Compound & Space group & System & Functional & Result \\
\hline
B1 Ir3 Sc1 & Pm-3m, cubic & Mössbauer signal from 193Ir nuclei & DFT (r2SCAN) & Mössbauer quadrupole splitting of iridium -1.68 mm/s; iridium electric field gradient (Vzz) -10.9 ×10²¹ V/m²; η of the EFG at Ir 0.00 \\
Ga2GeTe & I-42d & Ni on Ga's site & hybrid DFT (HSE06) & ε(−1/−2) − Ev 0.92 eV; Ec − ε(−1/−2) 0.22 eV \\
Pt3In2Bi & Cmcm & - & DFT (r2SCAN) & bismuth electric field gradient (Vzz) -3.46 ×10²¹ V/m² \\
Hf4 Ir1 Pt3 & Pmm2, orthorhombic & Mössbauer signal from 193Ir nuclei & DFT (r2SCAN) & Mössbauer quadrupole splitting of iridium 4.16 mm/s; iridium electric field gradient (Vzz) 26.7 ×10²¹ V/m²; η of the EFG at Ir 0.24 \\
Mo2 O4 Zn1 & Fd-3m, cubic & - & r²SCAN+U & rms vibrational amplitude of zinc along a single axis at T = 0 K 0.041 Å; rms vibrational amplitude of molybdenum along a single axis at T = 0 K 0.033 Å; rms vibrational amplitude of oxygen along a single axis at T = 0 K 0.052 Å \\
ZrOsSi & Pnma & 189Os Mössbauer spectrum & DFT (r2SCAN) & Os isomer shift relative to a ¹⁸⁹Ir source -0.22 mm/s; quadrupole coupling eQV_zz at the Os site -8.27 mm/s; osmium electric field gradient (Vzz) -11.6 ×10²¹ V/m²; η of the EFG at Os 0.83 \\
Ti6CrGa5 & Immm & - & r²SCAN + SOC & MAE per unit volume 0.015 MJ/m³; E_MCA 0.018 meV per magnetic atom \\
BaAuIn2Al & I4mm & - & DFT (r2SCAN) & gold electric field gradient (Vzz) -9.94 ×10²¹ V/m²; η of the EFG at Au 0.00 \\